Computed values

clean NiO(100) surface, ligand transfer O* + SF4 → O-SF3* + F*, which hands F to a top Ni atom (originally bonded to 5 O), 1.38 nm² supercell
functional: HSE06-D3(BJ)//r2SCAN+rVV10
remark: not checked against measurements
adsorption energy before reaction (negative if bound): -0.84 eV
energy of the product relative to the separated reactants: -0.50 eV

amorphous In-Ga-Zn oxide (In:Ga:Zn = 2:1:3), Zn atom (neighbours O at 1.89, 1.94, 1.97 and 2.05 Å; nearest metal Zn at 2.73 Å; 2.72 Å from the defect) at interstitial H (charge +1; as a hydroxyl; nearest metals Ga at 2.4 Å, In at 2.5 Å, Zn at 2.6 Å, Zn at 2.7 Å and In at 3.2 Å)
functional: HSE06 on r2SCAN geometries
remark: such values missed their lab check; a learned potential made the glass; includes a lasting rearrangement of the glass; the sign means little, as η is near 1
zinc-67 quadrupolar coupling C_Q: -29.0 MHz
electric field gradient asymmetry parameter: 0.94

the gas-phase dissociation WCl4(OiPr)2 → WCl4(OiPr) + OiPr
functional: B2GP-PLYP-D3(BJ)//ωB97X-D3(BJ)
remark: not checked against measurements
energy required to break the bond at T = 0 K: 3.35 eV

oxygen vacancy in amorphous indium–gallium–zinc oxide (In:Ga:Zn atomic ratio 1:1:4), 156-atom cell, configuration 4, Fermi energy at the conduction band edge, ½O2 reference
functional: HSE06 hybrid DFT
remark: a learned potential made the glass; not checked against measurements
defect formation energy at the lowest-energy site, q = +2: 2.46 eV

germanium (Ge), carbon-sulfur pair (CGe–SGe), C3v-symmetric defect of charge +1, computed at the measured unit-cell dimensions
functional: r2SCAN meta-GGA
average distance between the defect C and its 3 neighbouring Ge atoms in a supercell of 64 lattice sites sampled at a single k-point: 1.995 Å
average distance between the defect S and its 3 neighbouring Ge atoms in a supercell of 64 lattice sites sampled at a single k-point: 2.409 Å
net μ_spin: 1 Bohr magnetons

In-Ga-Zn oxide (amorphous, 10:1:1 metal atomic ratio), O atom (bonded to 3 In; 2.80 Å from the defect) at an O vacancy holding one H (charge -1; as H on metal; the missing O was bonded to 4 In; nearest metals In at 2.0 Å, In at 2.4 Å, Zn at 2.6 Å, In at 2.8 Å and In at 2.8 Å)
functional: r2SCAN meta-GGA
remark: not checked against measurements; a learned potential made the glass; it may ionize in a larger cell; metals trap two of the electrons, and in HSE06 such forms are almost never as stable as charge +1; includes a lasting rearrangement of the glass; without the cell's charged background, about 0.2 eV higher per unit of positive charge; with the core hole its sign may differ
initial-state ΔBE(O 1s) vs. the O mean in the defect-free film: -0.10 eV
initial-state O 1s core-level binding energy shift relative to the same atom in the defect-free structure: 0.03 eV

Mo atom inserted into amorphous Ta3N5, εF = Eg/2, referenced to the VBM
functional: PBEsol on r2SCAN geometries
remark: not checked against measurements; a learned potential made the glass
charge state with the lowest formation energy: 6 e

cubic yttrium oxide (#206), copper substituting for yttrium (CuY), charge -2, on the Y site with 6 O at 2.25 to 2.33 Å, atom: Y with 6 O at 2.15 to 2.36 Å, 3.5 Å from the defect
functional: PBEsol ΔSCF on r2SCAN geometries
remark: such values missed their lab check, which had only other elements
Y 3d binding energy shift with respect to the corresponding site in the pristine bulk: -0.84 eV
Y 3d BE shift referenced to the mean over Y sites in the pristine host: -0.77 eV